DFT results

Ga12Sn3Sb6TeS2 (space group Fmm2); HSE06; calculated bandgap energy: 0.16 eV
Cs2PoI6 (space group Fm-3m, No. 225); HSEsol; calculated bandgap energy: 2.39 eV
Y2CI2 (space group P-3m1), sheet, 1 layer; HSE06+D3; calculated bandgap energy: 1.21 eV
ordered Ba0.5Sr0.25Ca0.25 (space group F-43m, No. 216); OFR2; calculated bandgap energy: 0.00 eV
Ba3LaO4 (space group C2/m), (010) surface, 9.4 Å film; HISS; calculated bandgap energy: 0.00 eV
InB2P2As (space group P3m1, No. 156), (11-20) face, film thickness 3.5 Å; r²SCAN; calculated bandgap energy: 1.57 eV
VOF (space group P41212, No. 92); r2SCAN+D3(BJ); calculated bandgap energy: 0.40 eV
K2PtCl6-type K2TiCl6; HISS; calculated bandgap energy: 4.14 eV
Zr2PtSi2Ge, (100) film, film thickness ~8 Å, plane indexed on the ordered lattice, Ta replacing the outermost Ge atoms; HSE12; calculated bandgap energy: 0.00 eV
ordered Hf0.25Zr0.5Ti0.25N (space group P4mm, No. 99), (110) face, film thickness 11.2 Å; r2SCAN+SOC; calculated bandgap energy: 0.00 eV
rutile-type RuO2, (110) face, film thickness 15.8 Å; HSEsol; calculated bandgap energy: 0.00 eV; vs experimental value: bulk RuO2 (rutile, P42/mnm): band gap 0 eV (metallic, no gap)
CaAl2Si2-type BaMg2As2 (space group P-3m1), (11-20) surface, 6.7 Å film; r²SCAN; calculated bandgap energy: 1.02 eV
HfTaSe2Te2 (space group Cm, No. 8), sheet, 3 ML; HSE03; calculated bandgap energy: 0.00 eV
MgZr2Pt (space group P4mm, No. 99); HSE06; calculated bandgap energy: 0.00 eV
Pb2HgS3 (space group C2/m, No. 12), (100) face, film thickness 6.0 Å; HSE06; calculated bandgap energy: 0.72 eV
MgY8S4 (space group I4/m, No. 87), (101) face, film thickness 7.3 Å; r²SCAN; calculated bandgap energy: 0.00 eV
TaFeCoGa (space group F-43m); MS2; calculated bandgap energy: 0.00 eV
InFeTa2O8 (space group Cm, No. 8); WC; calculated bandgap energy: 0.67 eV
ZnInAsSe (space group R3m, No. 160), (11-20) face, film thickness 8.3 Å; LDA; calculated bandgap energy: 1.33 eV
ZrMo2Se4Te2 (space group Cm); HSE06+D3(BJ); calculated bandgap energy: 0.00 eV
Ti4WRu3 (space group P4/mmm, No. 123), (110) face, film thickness 8.6 Å; HSE06; calculated bandgap energy: 0.00 eV
Pt8Bi (space group C2/m); HSE06; calculated bandgap energy: 0.00 eV
MgHf2Ir3 (space group P4/mmm), (110) surface, 6.7 Å film; HSE06; calculated bandgap energy: 0.00 eV
ScPtGaAl, (110) film, film thickness ~12 Å, plane indexed on the ordered lattice, Lu replacing the outermost Sc atoms; HSE12s; calculated bandgap energy: 0.00 eV
NaTaN2 (space group I-42d, No. 122), (110) face, film thickness 3.8 Å; HSE06; calculated bandgap energy: 1.90 eV
InGa3Se4Te4 (space group P1); mBEEF; calculated bandgap energy: 1.06 eV
VWC2 (space group Imm2, No. 44); optB88-vdW; calculated bandgap energy: 0.00 eV
Pt2Ni8Ga (space group C2/m, No. 12), (100) face, film thickness 12.3 Å; HSEsol; calculated bandgap energy: 0.00 eV
ordered InTe0.25Se0.375S0.375 (space group Cm, No. 8); r2SCAN+D3(BJ)-ATM; calculated bandgap energy: 0.85 eV
Nb5WMn4 (space group P4/mmm, No. 123), (110) face, film thickness 6.5 Å; HSE06; calculated bandgap energy: 0.00 eV
SrZnGa (space group P63/mmc, No. 194), (11-20) face, film thickness 6.8 Å; PBEsol; calculated bandgap energy: 0.00 eV
ordered Ga0.2Al0.8P0.2Sb0.8 (space group Imm2, No. 44), (100) face, film thickness 4.3 Å; HISS; calculated bandgap energy: 2.38 eV